Calculated properties

Calculations on a surface O atom (bonded to Si, and to Sb of the adsorbate; 0.1 Å below the adsorbate-free surface's top heavy atom) beside reacted Sb(NMe2)3 (turned into C6H19N3Sb (with H from the slab, on O)) on silanol-terminated SiO₂ (α-cristobalite, (101) face) with 4.9 single ≡Si–OH sites per nm² (at a coverage of 0.61/nm²) with r2SCAN ΔSCF on r2SCAN+rVV10 geometries (remark: its lab check passed, but had no case like this; other products may be lower) yield an initial-state part of the O 1s shift (relative to the substrate's own line) of -1.50 eV.
Calculations on an O atom (bonded to C, and to Al of the surface) of intact adsorbed acetone on Al₂O₃(0001) (α phase, clean surface) (at a coverage of 0.73/nm²) with r2SCAN ΔSCF on r2SCAN+rVV10 geometries (remark: not checked against measurements) yield an initial-state part of the O 1s shift (relative to O bonded to C in gaseous acetone) of 2.47 eV.